Calculated properties

r²SCAN+rVV10 run on Gd-doped polar orthorhombic Hf₀.₅Zr₀.₅O₂ (Pca2₁) with Gd on 6.25% of cation sites and charge-compensating vacancies on 1.56% of O sites, Hf₁₅Zr₁₅Gd₂O₆₃ SQS supercell, one configuration, matched to the polar phase's (001) plane at +2% biaxial strain, own lowest-energy orientation finished: effective coordination number of Gd = 6.4, mean bond length of Gd = 2.306 Å, effective coordination number of Hf = 6.6, mean bond length of Hf = 2.139 Å, effective coordination number of Zr = 6.5, mean bond length of Zr = 2.148 Å
r²SCAN+rVV10 run on tetragonal (P42/nmc) Hf₀.₂₅Zr₀.₇₅O₂:Gd with Gd at a cation-site fraction of 6.25% and compensating V_O at an O-site fraction of 1.56%, σ = 0, single SQS configuration, Zr₂₃Hf₇Gd₂O₆₃ finished: effective coordination number of Gd = 7.8, mean bond length of Gd = 2.351 Å, effective coordination number of Zr = 6.7, mean bond length of Zr = 2.155 Å, effective coordination number of Hf = 6.5, mean bond length of Hf = 2.131 Å